DFT (r2SCAN) run on zincblende MnSe finished: ρ = 4.47 g/cc, E_hull (compound itself excluded from the hull) = -204 meV atom⁻¹, cohesive energy Ec = 3.82 eV/atom [lab value: MnSe (Fm-3m): density = 5.55 g/cm³ (288 K); MnSe (α, Fm-3m): cohesive energy = 697.5 kJ/mol (298 K, mass spectrometry)]
r2SCAN+U run on MgCu2O4 [No. 141] finished: ρ = 4.57 g/cc, E_hull (compound itself excluded from the hull) = 102 meV atom⁻¹
r2SCAN+U run on TaNi2Tm3O9 [No. 14] finished: ρ = 9.34 g/cc, E_hull (compound itself excluded from the hull) = 29 meV atom⁻¹
DFT (r2SCAN) run on GaBe8Co [No. 166] finished: ρ = 3.73 g/cc, E_hull (compound itself excluded from the hull) = 132 meV atom⁻¹, cohesive energy Ec = 3.78 eV/atom, Fermi-level density of states = 0.27 per eV per atom
DFT (r2SCAN) run on CdHg3O4 [No. 215] finished: ρ = 9.25 g/cc, E_hull (compound itself excluded from the hull) = 154 meV atom⁻¹, Fermi-level density of states = 0.04 per eV per atom
DFT (r2SCAN) run on K6MgCl8 [Fm-3m] finished: ρ = 1.90 g/cc, E_hull (compound itself excluded from the hull) = 14 meV atom⁻¹, cohesive energy Ec = 3.36 eV/atom
DFT (PBEsol) run on InBaO [No. 51] finished: ρ = 6.62 g/cc, E_hull (compound itself excluded from the hull) = 72 meV atom⁻¹, Fermi-level density of states = 0.20 per eV per atom
r2SCAN+D4 run on GeO4Se [No. 62] finished: ρ = 4.88 g/cc, E_hull (compound itself excluded from the hull) = 86 meV atom⁻¹
DFT (PBEsol) run on Nb5As4Se [No. 187] finished: ρ = 8.16 g/cc, E_hull (compound itself excluded from the hull) = 16 meV atom⁻¹, Fermi-level density of states = 0.33 per eV per atom
DFT (r2SCAN) run on AlNb6Ta [No. 139] finished: ρ = 8.94 g/cc, E_hull (compound itself excluded from the hull) = 41 meV atom⁻¹, cohesive energy Ec = 6.33 eV/atom, Fermi-level density of states = 1.07 per eV per atom
DFT (r2SCAN) run on Ag2Zr [No. 139] finished: ρ = 8.99 g/cc, E_hull (compound itself excluded from the hull) = 35 meV atom⁻¹, cohesive energy Ec = 3.85 eV/atom, Fermi-level density of states = 0.29 per eV per atom
r2SCAN+rVV10 run on W2Hf2SrK3O12 [No. 115] finished: ρ = 7.23 g/cc, E_hull (compound itself excluded from the hull) = -2 meV atom⁻¹, cohesive energy Ec = 6.40 eV/atom, Fermi-level density of states = 0.18 per eV per atom